Relaxed structures from a DFT study of a Ga vacancy near the interface of pseudomorphic Al0.5Ga0.5N on GaN(0001)

They can include metastable forms and reference structures, such as a clean host or a free molecule. Learned potentials proposed many of the starting structures, and made any amorphous part.

A periodic cell (Al40Ga119N160, charge +2, net moment 1 μB), relaxed in HSE06:
319
Lattice="12.7344 0 0 0 11.0283 0 0 0 25.6158" pbc="T T T"
N 3.176 1.841 0.69
N 6.362 1.843 0.733
N 9.541 1.84 0.688
N 12.731 1.843 0.733
N 1.583 4.598 0.692
N 4.77 4.6 0.735
N 7.948 4.597 0.688
N 11.137 4.599 0.733
N 3.179 7.358 0.735
N 6.357 7.354 0.689
N 9.544 7.356 0.731
N 12.726 7.356 0.689
N 1.589 10.115 0.732
N 4.766 10.112 0.69
N 7.952 10.114 0.733
N 11.134 10.112 0.686
Ga 1.59 0.926 1.347
Ga 4.764 0.92 1.337
Ga 7.955 0.925 1.35
Ga 11.13 0.92 1.332
Ga 3.171 3.677 1.336
Ga 6.364 3.681 1.35
Ga 9.535 3.677 1.333
Ga 12.73 3.683 1.348
Ga 1.58 6.436 1.335
Ga 4.773 6.44 1.349
Ga 7.944 6.434 1.335
Ga 11.138 6.441 1.344
Ga 6.354 9.191 1.337
Ga 9.547 9.197 1.345
Ga 12.723 9.194 1.332
Ga 3.182 9.198 1.352
N 1.583 0.928 3.313
N 4.761 0.926 3.309
N 7.943 0.927 3.315
N 11.127 0.927 3.303
N 3.166 3.683 3.311
N 6.351 3.682 3.316
N 9.528 3.683 3.303
N 12.719 3.684 3.317
N 1.577 6.442 3.31
N 4.762 6.439 3.315
N 7.937 6.437 3.306
N 11.128 6.444 3.309
N 3.174 9.2 3.32
N 6.348 9.194 3.309
N 9.537 9.199 3.309
N 12.721 9.201 3.303
Ga 3.172 1.844 3.932
Ga 6.351 1.845 3.94
Ga 9.535 1.845 3.93
Ga 12.721 1.84 3.926
Ga 1.575 4.605 3.925
Ga 4.761 4.602 3.929
Ga 7.938 4.602 3.937
Ga 11.118 4.604 3.919
Ga 3.173 7.361 3.93
Ga 6.35 7.359 3.94
Ga 9.53 7.36 3.924
Ga 12.716 7.366 3.923
Ga 1.579 10.12 3.933
Ga 4.764 10.12 3.942
Ga 7.942 10.114 3.929
Ga 11.127 10.118 3.928
N 6.343 1.849 5.918
N 9.53 1.847 5.898
N 12.722 1.843 5.905
N 3.168 1.853 5.909
N 1.563 4.611 5.912
N 4.749 4.601 5.908
N 7.923 4.601 5.91
N 11.108 4.608 5.893
N 3.171 7.363 5.911
N 6.335 7.356 5.914
N 9.521 7.361 5.893
N 12.708 7.374 5.896
N 1.578 10.13 5.91
N 4.758 10.129 5.917
N 7.935 10.114 5.899
N 11.122 10.12 5.896
Ga 1.586 0.938 6.537
Ga 4.753 0.935 6.546
Ga 7.94 0.922 6.521
Ga 11.12 0.927 6.514
Ga 3.161 3.687 6.496
Ga 6.335 3.684 6.543
Ga 9.516 3.683 6.517
Ga 12.691 3.682 6.482
Ga 4.753 6.429 6.542
Ga 7.933 6.441 6.524
Ga 11.112 6.45 6.508
Ga 1.565 6.465 6.486
Ga 3.168 9.206 6.526
Ga 6.347 9.196 6.53
Ga 9.529 9.199 6.516
Ga 12.716 9.215 6.517
N 7.941 0.919 8.489
N 11.129 0.936 8.482
N 1.606 0.964 8.534
N 4.734 0.954 8.536
N 3.114 3.711 8.503
N 6.3 3.685 8.536
N 9.505 3.685 8.485
N 12.678 3.69 8.484
N 4.735 6.397 8.539
N 7.925 6.439 8.491
N 1.554 6.471 8.486
N 11.112 6.454 8.478
N 3.166 9.2 8.499
N 6.336 9.188 8.501
N 9.533 9.2 8.485
N 12.726 9.226 8.486
Ga 1.519 4.634 8.931
Ga 6.362 1.834 9.13
Ga 9.531 1.845 9.107
Ga 12.714 1.846 9.101
Ga 7.914 4.604 9.118
Ga 11.081 4.622 9.094
Ga 6.333 7.344 9.125
Ga 3.163 7.367 9.108
Ga 9.513 7.364 9.11
Ga 12.687 7.393 9.092
Ga 1.585 10.139 9.121
Ga 4.756 10.126 9.121
Ga 7.937 10.105 9.116
Ga 11.121 10.126 9.104
Ga 3.177 1.917 9.172
Ga 4.694 4.56 9.175
N 6.41 1.803 11.084
N 9.56 1.842 11.068
N 0.024 1.889 11.062
N 7.896 4.587 11.078
N 11.093 4.625 11.056
N 3.141 7.329 11.071
N 6.287 7.285 11.086
N 9.51 7.35 11.072
N 12.698 7.4 11.052
N 4.757 10.138 11.081
N 7.939 10.076 11.078
N 11.139 10.131 11.065
N 1.619 10.198 11.087
N 3.308 2.147 11.252
N 4.552 4.333 11.26
Ga 7.99 0.884 11.713
Ga 11.141 0.929 11.715
Ga 1.624 1.03 11.735
Ga 6.36 3.601 11.749
Ga 9.502 3.671 11.717
Ga 12.624 3.684 11.695
Ga 4.688 6.362 11.742
Ga 7.922 6.423 11.724
Ga 1.529 6.538 11.715
Ga 11.107 6.463 11.701
Ga 3.182 9.215 11.714
Ga 6.34 9.16 11.72
Ga 9.546 9.188 11.705
Ga 0.002 9.256 11.716
Ga 4.839 0.937 11.758
N 3.343 3.573 11.784
N 3.272 3.592 13.347
N 0.059 3.693 13.6
N 1.573 6.399 13.631
N 11.182 6.45 13.642
N 1.649 0.937 13.654
N 4.8 0.863 13.694
N 8.024 0.915 13.659
N 11.141 0.901 13.67
N 6.45 3.659 13.675
N 9.547 3.652 13.673
N 4.809 6.424 13.66
N 7.939 6.401 13.681
N 6.351 9.146 13.677
N 3.227 9.192 13.653
N 9.599 9.2 13.652
N 12.724 9.171 13.669
Al 1.634 4.573 14.145
Al 3.24 1.79 14.206
Ga 4.839 4.567 14.234
Ga 0.024 1.829 14.277
Ga 6.418 1.808 14.308
Al 9.574 1.828 14.271
Al 7.992 4.586 14.279
Ga 11.158 4.605 14.274
Ga 3.204 7.345 14.284
Al 6.382 7.334 14.269
Al 12.731 7.349 14.259
Ga 9.559 7.35 14.284
Ga 1.611 10.102 14.282
Al 4.8 10.076 14.278
Ga 7.978 10.091 14.286
Al 11.155 10.103 14.267
N 3.179 1.829 16.096
N 1.612 4.548 16.05
N 12.725 7.321 16.14
N 6.422 1.839 16.243
N 9.541 1.81 16.157
N 0.05 1.852 16.213
N 4.815 4.588 16.182
N 7.951 4.567 16.162
N 11.202 4.604 16.214
N 6.348 7.319 16.154
N 3.224 7.356 16.219
N 9.597 7.359 16.229
N 1.64 10.123 16.223
N 4.757 10.076 16.16
N 8.003 10.112 16.233
N 11.13 10.083 16.153
Al 1.624 0.923 16.782
Ga 4.784 0.904 16.8
Al 7.99 0.907 16.813
Ga 11.154 0.906 16.81
Al 0.042 3.675 16.773
Ga 3.199 3.658 16.795
Al 6.394 3.666 16.797
Ga 9.567 3.66 16.812
Ga 1.602 6.402 16.782
Al 4.795 6.419 16.79
Ga 7.967 6.419 16.814
Al 11.166 6.429 16.8
Ga 0.01 9.178 16.807
Al 3.203 9.184 16.805
Ga 6.374 9.171 16.816
Al 9.574 9.184 16.807
N 1.646 0.937 18.672
N 8.01 0.931 18.698
N 0.059 3.695 18.664
N 3.165 3.651 18.741
N 6.412 3.691 18.684
N 1.573 6.398 18.735
N 4.821 6.439 18.678
N 11.191 6.446 18.685
N 3.229 9.199 18.689
N 9.6 9.204 18.694
N 4.753 0.895 18.751
N 11.131 0.897 18.758
N 9.538 3.652 18.76
N 7.941 6.41 18.762
N 6.347 9.164 18.764
N 12.719 9.165 18.755
Ga 0.029 1.842 19.328
Al 3.191 1.829 19.334
Ga 6.388 1.837 19.335
Al 9.562 1.829 19.339
Al 1.601 4.584 19.333
Ga 4.797 4.593 19.338
Al 7.967 4.586 19.335
Ga 11.172 4.594 19.332
Al 0.009 7.34 19.329
Ga 3.203 7.345 19.33
Al 6.371 7.34 19.336
Ga 9.573 7.351 19.34
Ga 1.614 10.111 19.333
Al 4.78 10.099 19.335
Ga 7.981 10.106 19.343
Al 11.152 10.1 19.337
N 3.156 1.817 21.221
N 9.525 1.815 21.227
N 1.566 4.571 21.22
N 7.931 4.57 21.224
N 6.337 7.327 21.225
N 12.71 7.327 21.219
N 4.747 10.087 21.224
N 11.117 10.086 21.226
N 0.041 1.855 21.286
N 6.404 1.853 21.292
N 4.811 4.609 21.292
N 11.184 4.609 21.289
N 3.22 7.365 21.288
N 9.589 7.366 21.295
N 1.629 10.127 21.29
N 7.996 10.123 21.298
Al 1.604 0.921 21.867
Ga 4.772 0.91 21.867
Al 7.971 0.919 21.868
Ga 11.142 0.911 21.866
Al 0.014 3.677 21.868
Ga 3.18 3.667 21.869
Al 6.379 3.676 21.868
Ga 9.549 3.668 21.866
Ga 1.589 6.424 21.867
Al 4.785 6.433 21.869
Ga 7.954 6.424 21.867
Al 11.157 6.433 21.866
Al 3.195 9.191 21.865
Ga 6.362 9.181 21.868
Al 9.563 9.191 21.87
Ga 12.732 9.181 21.865
N 1.628 0.94 23.763
N 4.741 0.9 23.826
N 7.994 0.94 23.764
N 11.111 0.901 23.825
N 0.037 3.697 23.763
N 3.15 3.657 23.827
N 6.401 3.696 23.764
N 9.518 3.658 23.825
N 1.559 6.414 23.826
N 7.924 6.414 23.825
N 4.809 6.453 23.764
N 11.179 6.453 23.763
N 3.219 9.21 23.761
N 6.332 9.171 23.826
N 9.586 9.211 23.765
N 12.702 9.171 23.824
Ga 0.006 1.842 24.392
Al 3.18 1.837 24.402
Ga 6.372 1.841 24.392
Al 9.547 1.837 24.399
Al 1.588 4.594 24.402
Ga 4.78 4.599 24.393
Al 7.954 4.594 24.4
Ga 11.148 4.599 24.391
Ga 3.189 7.356 24.393
Al 6.362 7.351 24.401
Ga 9.555 7.355 24.39
Al 12.731 7.351 24.4
Ga 1.598 10.113 24.39
Al 4.771 10.108 24.401
Ga 7.963 10.113 24.392
Al 11.139 10.108 24.399

A periodic cell (Al40Ga119N160, charge +1), relaxed in HSE06:
319
Lattice="12.7344 0 0 0 11.0283 0 0 0 25.6158" pbc="T T T"
N 0.001 1.84 0.73
N 3.181 1.838 0.686
N 6.369 1.84 0.73
N 9.549 1.838 0.684
N 1.589 4.595 0.686
N 4.777 4.597 0.73
N 7.957 4.595 0.685
N 11.144 4.597 0.729
N 3.185 7.354 0.73
N 6.365 7.352 0.685
N 9.552 7.354 0.729
N 12.732 7.352 0.685
N 1.593 10.111 0.729
N 4.773 10.109 0.684
N 7.961 10.111 0.729
N 11.14 10.109 0.684
Ga 1.596 0.923 1.346
Ga 4.77 0.917 1.333
Ga 7.964 0.922 1.346
Ga 11.136 0.917 1.333
Ga 0.004 3.68 1.347
Ga 3.178 3.674 1.333
Ga 6.372 3.68 1.346
Ga 9.546 3.674 1.333
Ga 1.586 6.431 1.333
Ga 4.78 6.437 1.346
Ga 7.954 6.431 1.333
Ga 11.146 6.437 1.347
Ga 3.188 9.194 1.345
Ga 6.362 9.188 1.333
Ga 9.555 9.194 1.347
Ga 12.728 9.188 1.333
N 1.593 0.921 3.305
N 4.773 0.918 3.296
N 7.962 0.92 3.303
N 11.139 0.918 3.295
N 0.001 3.679 3.305
N 3.181 3.676 3.299
N 6.369 3.679 3.304
N 9.549 3.675 3.295
N 1.589 6.434 3.297
N 4.778 6.436 3.305
N 7.958 6.433 3.295
N 11.143 6.435 3.304
N 3.185 9.193 3.302
N 6.366 9.191 3.295
N 9.552 9.192 3.305
N 12.731 9.19 3.295
Ga 3.184 1.838 3.926
Ga 6.368 1.837 3.921
Ga 9.552 1.839 3.929
Ga 12.731 1.837 3.921
Ga 1.591 4.597 3.926
Ga 4.776 4.596 3.923
Ga 7.962 4.598 3.927
Ga 11.14 4.596 3.924
Ga 3.182 7.355 3.921
Ga 6.37 7.355 3.927
Ga 9.55 7.353 3.927
Ga 12.733 7.355 3.927
Ga 1.59 10.108 3.923
Ga 4.777 10.109 3.926
Ga 7.959 10.109 3.926
Ga 11.142 10.111 3.93
N 3.184 1.838 5.893
N 6.37 1.837 5.883
N 9.551 1.839 5.891
N 12.73 1.837 5.884
N 1.591 4.598 5.893
N 4.776 4.597 5.891
N 7.962 4.598 5.888
N 11.14 4.597 5.887
N 3.183 7.357 5.883
N 6.371 7.355 5.888
N 9.55 7.353 5.891
N 12.731 7.355 5.889
N 1.59 10.108 5.887
N 4.776 10.108 5.888
N 7.96 10.11 5.89
N 11.142 10.11 5.892
Ga 1.584 0.916 6.505
Ga 4.782 0.916 6.505
Ga 7.961 0.918 6.516
Ga 11.14 0.919 6.517
Ga 3.184 3.678 6.498
Ga 6.374 3.673 6.504
Ga 9.551 3.677 6.516
Ga 12.727 3.674 6.505
Ga 1.591 6.443 6.505
Ga 4.776 6.443 6.504
Ga 7.96 6.434 6.517
Ga 11.141 6.434 6.517
Ga 3.183 9.194 6.515
Ga 6.37 9.192 6.516
Ga 9.55 9.19 6.518
Ga 12.732 9.192 6.517
N 1.584 0.919 8.471
N 4.783 0.919 8.467
N 7.96 0.918 8.482
N 11.142 0.919 8.48
N 3.184 3.678 8.487
N 6.373 3.671 8.468
N 9.551 3.676 8.479
N 12.729 3.672 8.471
N 1.593 6.443 8.468
N 4.772 6.444 8.468
N 7.958 6.432 8.481
N 11.143 6.432 8.484
N 3.183 9.196 8.484
N 6.368 9.192 8.479
N 9.55 9.188 8.483
N 12.733 9.192 8.48
Ga 3.185 1.836 9.053
Ga 6.37 1.836 9.103
Ga 9.552 1.839 9.107
Ga 12.729 1.837 9.105
Ga 1.589 4.6 9.053
Ga 4.78 4.6 9.051
Ga 7.962 4.595 9.104
Ga 11.14 4.594 9.107
Ga -0.001 7.355 9.105
Ga 3.182 7.358 9.104
Ga 6.369 7.355 9.104
Ga 9.549 7.351 9.112
Ga 1.587 10.11 9.107
Ga 4.779 10.111 9.104
Ga 7.96 10.108 9.11
Ga 11.141 10.109 9.108
N 3.188 1.603 10.991
N 1.39 4.718 10.991
N 4.98 4.715 10.988
N 6.373 1.832 11.075
N 9.553 1.84 11.07
N 12.723 1.833 11.076
N 7.968 4.596 11.068
N 11.133 4.594 11.075
N 9.547 7.349 11.077
N 3.18 7.364 11.076
N 6.375 7.36 11.068
N 12.729 7.36 11.069
N 1.582 10.103 11.076
N 4.784 10.105 11.07
N 7.96 10.107 11.075
N 11.139 10.111 11.07
Ga 1.542 0.902 11.729
Ga 4.825 0.898 11.74
Ga 7.973 0.912 11.706
Ga 11.127 0.911 11.717
Ga 6.412 3.645 11.726
Ga 12.693 3.646 11.729
Ga 9.548 3.67 11.717
Ga 7.959 6.431 11.716
Ga 11.14 6.434 11.705
Ga 1.593 6.49 11.74
Ga 4.771 6.491 11.726
Ga 3.185 9.207 11.707
Ga 6.377 9.191 11.717
Ga 9.551 9.187 11.704
Ga 12.718 9.192 11.717
N 1.614 0.933 13.666
N 4.752 0.895 13.69
N 7.988 0.937 13.66
N 11.111 0.903 13.685
N 0.022 3.691 13.666
N 6.401 3.688 13.665
N 9.518 3.657 13.683
N 1.558 6.427 13.689
N 7.926 6.414 13.683
N 4.803 6.459 13.665
N 11.171 6.45 13.66
N 3.213 9.209 13.661
N 6.339 9.172 13.683
N 9.58 9.208 13.659
N 12.699 9.175 13.683
N 3.149 3.657 13.928
Al 3.182 1.777 14.292
Ga 6.376 1.835 14.3
Al 9.548 1.836 14.273
Ga 12.729 1.837 14.3
Al 1.536 4.626 14.291
Ga 4.819 4.622 14.295
Al 7.964 4.597 14.274
Ga 11.131 4.601 14.29
Ga 3.184 7.36 14.3
Al 6.374 7.357 14.274
Ga 9.551 7.356 14.284
Al 12.72 7.36 14.275
Ga 1.587 10.1 14.291
Al 4.779 10.097 14.276
Ga 7.964 10.111 14.287
Al 11.136 10.11 14.272
N 3.15 1.81 16.177
N 9.517 1.819 16.165
N 0.026 1.855 16.246
N 6.396 1.854 16.246
N 1.55 4.582 16.177
N 4.808 4.615 16.247
N 7.925 4.576 16.165
N 11.168 4.612 16.241
N 6.334 7.334 16.165
N 12.699 7.335 16.166
N 3.211 7.371 16.246
N 9.578 7.369 16.238
N 1.618 10.125 16.241
N 4.742 10.089 16.166
N 7.987 10.126 16.24
N 11.108 10.091 16.165
Al 1.589 0.918 16.82
Ga 4.772 0.908 16.826
Al 7.966 0.92 16.814
Ga 11.128 0.912 16.819
Ga 3.173 3.671 16.817
Al 6.377 3.678 16.817
Ga 9.539 3.669 16.818
Al 12.73 3.677 16.82
Ga 1.578 6.437 16.825
Al 4.782 6.443 16.817
Ga 7.949 6.428 16.816
Al 11.144 6.437 16.812
Al 3.188 9.196 16.816
Ga 6.359 9.185 16.818
Al 9.555 9.193 16.81
Ga 12.72 9.186 16.819
N 1.623 0.938 18.706
N 7.992 0.939 18.702
N 0.032 3.696 18.705
N 6.4 3.696 18.704
N 4.808 6.454 18.704
N 11.175 6.453 18.701
N 3.216 9.211 18.703
N 9.584 9.21 18.7
N 4.744 0.9 18.774
N 11.109 0.901 18.771
N 3.151 3.658 18.768
N 9.518 3.658 18.77
N 1.559 6.417 18.774
N 7.926 6.415 18.769
N 6.335 9.172 18.77
N 12.701 9.172 18.771
Ga 0.005 1.843 19.348
Al 3.176 1.835 19.345
Ga 6.376 1.843 19.348
Al 9.543 1.835 19.345
Al 1.584 4.592 19.345
Ga 4.783 4.601 19.346
Al 7.953 4.593 19.345
Ga 11.148 4.601 19.347
Al 6.361 7.349 19.345
Al 12.726 7.35 19.346
Ga 3.191 7.359 19.349
Ga 9.558 7.358 19.345
Ga 1.598 10.113 19.348
Al 4.769 10.105 19.346
Ga 7.967 10.114 19.345
Al 11.134 10.106 19.344
N 3.148 1.819 21.233
N 9.515 1.819 21.233
N 1.556 4.575 21.233
N 7.923 4.576 21.233
N 6.332 7.332 21.233
N 12.698 7.332 21.233
N 4.74 10.089 21.234
N 11.107 10.089 21.232
N 0.029 1.856 21.303
N 6.397 1.856 21.303
N 4.805 4.613 21.302
N 11.172 4.614 21.302
N 3.213 7.37 21.303
N 9.58 7.37 21.301
N 1.621 10.127 21.303
N 7.989 10.127 21.301
Al 1.596 0.923 21.874
Ga 4.764 0.914 21.873
Al 7.964 0.923 21.874
Ga 11.131 0.913 21.873
Al 0.004 3.68 21.874
Ga 3.172 3.671 21.873
Al 6.372 3.68 21.874
Ga 9.54 3.671 21.873
Ga 1.58 6.428 21.873
Al 4.78 6.437 21.874
Ga 7.948 6.428 21.872
Al 11.147 6.437 21.874
Al 3.188 9.194 21.875
Ga 6.357 9.185 21.873
Al 9.555 9.194 21.873
Ga 12.723 9.185 21.873
N 1.626 0.94 23.767
N 4.741 0.9 23.828
N 7.993 0.94 23.766
N 11.108 0.9 23.828
N 0.035 3.697 23.766
N 3.149 3.657 23.829
N 6.402 3.697 23.766
N 9.516 3.657 23.828
N 1.557 6.414 23.828
N 7.925 6.414 23.828
N 4.81 6.454 23.766
N 11.177 6.454 23.766
N 3.218 9.211 23.767
N 6.333 9.171 23.828
N 9.585 9.211 23.765
N 12.7 9.171 23.828
Ga 0.005 1.842 24.394
Al 3.179 1.837 24.403
Ga 6.372 1.842 24.394
Al 9.547 1.837 24.402
Al 1.588 4.594 24.403
Ga 4.78 4.599 24.394
Al 7.955 4.594 24.402
Ga 11.147 4.599 24.393
Ga 3.188 7.356 24.394
Al 6.363 7.351 24.402
Ga 9.556 7.356 24.393
Al 12.73 7.351 24.402
Ga 1.596 10.113 24.393
Al 4.772 10.108 24.402
Ga 7.964 10.113 24.393
Al 11.138 10.108 24.402

A periodic cell (Al40Ga119N160, net moment 3 μB), relaxed in HSE06:
319
Lattice="12.7344 0 0 0 11.0283 0 0 0 25.6158" pbc="T T T"
N 0.001 1.84 0.726
N 3.181 1.838 0.681
N 6.369 1.84 0.726
N 9.548 1.838 0.682
N 1.589 4.595 0.682
N 4.777 4.597 0.726
N 7.957 4.595 0.682
N 11.144 4.597 0.726
N 3.185 7.354 0.726
N 6.365 7.352 0.682
N 9.552 7.354 0.727
N 12.732 7.352 0.682
N 1.593 10.111 0.726
N 4.773 10.109 0.681
N 7.961 10.111 0.727
N 11.14 10.109 0.682
Ga 1.596 0.923 1.345
Ga 4.77 0.917 1.331
Ga 7.964 0.922 1.346
Ga 11.137 0.917 1.332
Ga 0.004 3.68 1.345
Ga 3.178 3.674 1.332
Ga 6.372 3.68 1.345
Ga 9.545 3.674 1.332
Ga 1.586 6.431 1.332
Ga 4.78 6.437 1.345
Ga 7.954 6.431 1.332
Ga 11.147 6.437 1.346
Ga 3.188 9.194 1.344
Ga 6.362 9.188 1.332
Ga 9.555 9.194 1.347
Ga 12.729 9.188 1.332
N 1.593 0.92 3.302
N 4.773 0.918 3.294
N 7.962 0.92 3.302
N 11.139 0.918 3.294
N 0.001 3.678 3.302
N 3.181 3.676 3.295
N 6.369 3.678 3.302
N 9.549 3.675 3.294
N 1.589 6.434 3.294
N 4.777 6.436 3.302
N 7.957 6.433 3.294
N 11.143 6.435 3.303
N 3.185 9.193 3.3
N 6.365 9.19 3.294
N 9.552 9.192 3.304
N 12.731 9.19 3.294
Ga 3.184 1.838 3.929
Ga 6.367 1.837 3.925
Ga 9.551 1.839 3.933
Ga 12.731 1.838 3.925
Ga 1.591 4.597 3.929
Ga 4.775 4.596 3.926
Ga 7.961 4.597 3.931
Ga 11.14 4.596 3.928
Ga -0.001 7.354 3.931
Ga 3.182 7.354 3.925
Ga 6.369 7.354 3.931
Ga 9.55 7.352 3.931
Ga 1.59 10.108 3.927
Ga 4.776 10.11 3.93
Ga 7.958 10.109 3.93
Ga 11.143 10.11 3.933
N 3.184 1.838 5.89
N 6.369 1.837 5.884
N 9.551 1.839 5.892
N 12.731 1.837 5.884
N 1.591 4.597 5.89
N 4.776 4.597 5.888
N 7.961 4.597 5.889
N 11.14 4.597 5.888
N 3.183 7.357 5.884
N 6.37 7.354 5.889
N 9.55 7.352 5.892
N 12.732 7.354 5.89
N 1.59 10.108 5.888
N 4.776 10.108 5.889
N 7.959 10.109 5.891
N 11.142 10.11 5.893
Ga 1.586 0.917 6.515
Ga 4.78 0.918 6.515
Ga 7.96 0.919 6.524
Ga 11.141 0.919 6.524
Ga 3.184 3.678 6.507
Ga 6.372 3.674 6.514
Ga 9.551 3.677 6.524
Ga 12.729 3.674 6.515
Ga 1.592 6.44 6.516
Ga 4.775 6.44 6.514
Ga 7.959 6.434 6.525
Ga 11.142 6.433 6.526
Ga -0.001 9.191 6.525
Ga 3.183 9.193 6.524
Ga 6.368 9.191 6.524
Ga 9.55 9.19 6.525
N 1.585 0.921 8.473
N 4.78 0.921 8.471
N 7.959 0.918 8.485
N 11.142 0.918 8.483
N 3.184 3.678 8.48
N 6.37 3.672 8.472
N 9.551 3.676 8.483
N 12.731 3.672 8.474
N 1.594 6.44 8.472
N 4.772 6.441 8.472
N 7.957 6.432 8.485
N 11.144 6.432 8.487
N 0 9.191 8.483
N 3.183 9.196 8.486
N 6.366 9.192 8.483
N 9.55 9.188 8.486
Ga 3.184 1.844 9.079
Ga 6.367 1.838 9.116
Ga 9.551 1.839 9.117
Ga 12.731 1.838 9.117
Ga 1.596 4.596 9.079
Ga 4.773 4.596 9.076
Ga 7.959 4.594 9.117
Ga 11.143 4.593 9.121
Ga 9.549 7.349 9.121
Ga 0.003 7.353 9.118
Ga 3.182 7.357 9.117
Ga 6.366 7.354 9.117
Ga 1.588 10.113 9.121
Ga 4.777 10.114 9.118
Ga 7.958 10.108 9.12
Ga 11.142 10.109 9.117
N 3.186 1.62 11.002
N 1.404 4.709 11.002
N 4.969 4.71 11
N 6.373 1.833 11.078
N 9.552 1.839 11.075
N 12.722 1.833 11.079
N 7.967 4.594 11.075
N 11.134 4.59 11.082
N 9.548 7.347 11.082
N 3.18 7.365 11.079
N 6.373 7.361 11.075
N 12.732 7.36 11.076
N 1.58 10.106 11.082
N 4.785 10.109 11.076
N 7.96 10.107 11.08
N 11.14 10.11 11.075
Ga 1.556 0.916 11.739
Ga 7.968 0.915 11.713
Ga 11.131 0.913 11.724
Ga 6.394 3.649 11.738
Ga 9.548 3.672 11.726
Ga 12.713 3.65 11.739
Ga 7.955 6.429 11.722
Ga 11.145 6.431 11.711
Ga 4.765 6.475 11.737
Ga 3.184 9.207 11.713
Ga 6.372 9.191 11.726
Ga 9.552 9.187 11.711
Ga 12.723 9.191 11.725
Ga 4.81 0.913 11.751
Ga 1.601 6.47 11.75
N 1.615 0.933 13.673
N 4.751 0.897 13.696
N 7.989 0.936 13.666
N 11.11 0.902 13.69
N 0.022 3.691 13.673
N 6.402 3.691 13.671
N 9.518 3.658 13.69
N 1.559 6.425 13.696
N 7.928 6.415 13.688
N 4.805 6.459 13.671
N 11.171 6.45 13.665
N 3.213 9.21 13.666
N 6.338 9.172 13.69
N 9.58 9.207 13.664
N 12.7 9.173 13.69
N 3.148 3.657 13.806
Ga 0.001 1.84 14.296
Ga 6.369 1.84 14.296
Al 9.548 1.838 14.274
Al 3.182 1.857 14.256
Al 1.606 4.586 14.256
Ga 4.75 4.582 14.258
Al 7.956 4.595 14.276
Ga 11.142 4.598 14.29
Ga 3.185 7.355 14.296
Al 6.366 7.35 14.276
Ga 9.552 7.353 14.285
Al 12.729 7.352 14.276
Ga 1.593 10.11 14.291
Al 4.774 10.107 14.277
Ga 7.961 10.111 14.287
Al 11.139 10.109 14.274
N 3.15 1.803 16.172
N 9.517 1.819 16.169
N 0.026 1.854 16.249
N 6.396 1.854 16.248
N 1.544 4.585 16.171
N 4.813 4.618 16.243
N 7.928 4.577 16.169
N 11.166 4.613 16.245
N 6.336 7.335 16.169
N 12.697 7.336 16.17
N 3.211 7.37 16.248
N 9.578 7.37 16.242
N 1.617 10.122 16.246
N 4.743 10.087 16.17
N 7.987 10.127 16.244
N 11.108 10.091 16.168
Al 1.598 0.92 16.809
Ga 4.762 0.913 16.812
Al 7.963 0.923 16.81
Ga 11.131 0.914 16.814
Al 0.003 3.682 16.809
Ga 3.172 3.671 16.779
Al 6.368 3.683 16.806
Ga 9.539 3.671 16.813
Ga 1.579 6.426 16.812
Al 4.781 6.433 16.805
Ga 7.949 6.428 16.812
Al 11.146 6.437 16.809
Al 3.188 9.193 16.811
Ga 6.358 9.184 16.813
Al 9.555 9.194 16.808
Ga 12.722 9.185 16.813
N 1.623 0.938 18.703
N 7.993 0.938 18.703
N 0.03 3.696 18.703
N 6.401 3.696 18.702
N 4.809 6.455 18.702
N 11.175 6.453 18.702
N 3.216 9.211 18.704
N 9.584 9.21 18.702
N 4.744 0.9 18.772
N 11.109 0.9 18.772
N 3.15 3.658 18.757
N 9.518 3.658 18.772
N 1.558 6.417 18.772
N 7.927 6.415 18.771
N 6.335 9.172 18.772
N 12.7 9.172 18.772
Ga 0.007 1.843 19.339
Al 3.177 1.838 19.331
Ga 6.374 1.844 19.338
Al 9.544 1.835 19.339
Al 1.588 4.591 19.331
Ga 4.779 4.598 19.33
Al 7.951 4.592 19.338
Ga 11.149 4.6 19.34
Al 6.36 7.349 19.338
Al 12.728 7.349 19.339
Ga 3.191 7.357 19.338
Ga 9.558 7.357 19.339
Ga 1.599 10.115 19.34
Al 4.769 10.107 19.339
Ga 7.966 10.114 19.34
Al 11.135 10.106 19.339
N 3.148 1.819 21.227
N 9.515 1.818 21.232
N 1.556 4.575 21.227
N 7.923 4.576 21.231
N 6.332 7.332 21.231
N 12.698 7.333 21.231
N 4.74 10.089 21.231
N 11.107 10.089 21.231
N 0.029 1.856 21.3
N 6.397 1.856 21.3
N 4.804 4.613 21.296
N 11.172 4.614 21.301
N 3.213 7.37 21.3
N 9.58 7.371 21.3
N 1.621 10.127 21.301
N 7.989 10.127 21.301
Al 1.597 0.923 21.866
Ga 4.764 0.915 21.864
Al 7.963 0.923 21.868
Ga 11.132 0.914 21.866
Al 0.005 3.68 21.866
Ga 3.173 3.671 21.863
Al 6.37 3.68 21.866
Ga 9.54 3.671 21.866
Ga 1.581 6.427 21.864
Al 4.78 6.436 21.866
Ga 7.948 6.428 21.866
Al 11.147 6.437 21.868
Al 3.188 9.193 21.867
Ga 6.356 9.185 21.866
Al 9.555 9.194 21.868
Ga 12.724 9.185 21.866
N 1.627 0.941 23.762
N 4.741 0.9 23.824
N 7.993 0.94 23.763
N 11.108 0.9 23.826
N 0.035 3.697 23.762
N 3.149 3.657 23.823
N 6.402 3.697 23.762
N 9.516 3.657 23.825
N 1.557 6.414 23.824
N 7.925 6.414 23.825
N 4.81 6.454 23.762
N 11.177 6.454 23.763
N 3.218 9.211 23.763
N 6.333 9.171 23.825
N 9.585 9.211 23.764
N 12.7 9.171 23.825
Ga 0.005 1.842 24.389
Al 3.18 1.837 24.397
Ga 6.372 1.842 24.388
Al 9.547 1.837 24.398
Al 1.588 4.594 24.397
Ga 4.78 4.599 24.388
Al 7.955 4.594 24.398
Ga 11.148 4.599 24.389
Ga 3.188 7.356 24.388
Al 6.363 7.351 24.398
Ga 9.556 7.356 24.39
Al 12.73 7.351 24.398
Ga 1.597 10.113 24.388
Al 4.771 10.108 24.397
Ga 7.964 10.113 24.39
Al 11.138 10.108 24.398
